We ran HISS on WRuNi2 (P4/mmm) (remark: doubtful) and found that its mean Fermi velocity ⟨vF⟩ is 3.397 10⁵ m/s.